First-principles data

[DFT-r2SCAN] Li2Cu2SiTe4 in Pnma: rigidity modulus = 20 GPa, modulus of elasticity in tension = 51 GPa
[r2SCAN+rVV10] Ga2S3 in P-3m1: rigidity modulus = 20 GPa, modulus of elasticity in tension = 51 GPa
[DFT-r2SCAN] Sc3GeN3 in P4/mmm: rigidity modulus = 40 GPa, modulus of elasticity in tension = 109 GPa
[r2SCAN+rVV10] Mg4In5 in Cmmm: rigidity modulus = 20 GPa, modulus of elasticity in tension = 54 GPa
[DFT-r2SCAN] Hf7Ta2C4N5 in Fm-3m: rigidity modulus = 188 GPa, modulus of elasticity in tension = 461 GPa
[r2SCAN+rVV10] Rb2MgCl4 in I4/mmm: rigidity modulus = 12 GPa, modulus of elasticity in tension = 30 GPa
[DFT-r2SCAN] Hf3SiB4 in P-6m2: rigidity modulus = 174 GPa, modulus of elasticity in tension = 409 GPa
[r2SCAN+rVV10] HgSn11Se22 in P-1: rigidity modulus = 14 GPa, modulus of elasticity in tension = 35 GPa
[r2SCAN+rVV10] Al12O17 in Cmcm: rigidity modulus = 75 GPa, modulus of elasticity in tension = 194 GPa
[DFT-r2SCAN] Cu5Zn4Si in I4/mmm: rigidity modulus = 33 GPa, modulus of elasticity in tension = 91 GPa
[DFT-r2SCAN] Ta5FeRu6 in Immm: rigidity modulus = 98 GPa, modulus of elasticity in tension = 261 GPa
[DFT-r2SCAN] Mn5Pt5Sb4 in I-4: rigidity modulus = 22 GPa, modulus of elasticity in tension = 62 GPa
[DFT-r2SCAN] RbAgZrS3 in Cmcm: rigidity modulus = 24 GPa, modulus of elasticity in tension = 60 GPa
[r2SCAN+rVV10] beta-manganese monosulfide in F-43m: rigidity modulus = 17 GPa, modulus of elasticity in tension = 47 GPa
[DFT-r2SCAN] NiCo4Te10 in C2/m: rigidity modulus = 19 GPa, modulus of elasticity in tension = 49 GPa
[DFT-r2SCAN] Sr2OSe in Pmmn: rigidity modulus = 30 GPa, modulus of elasticity in tension = 76 GPa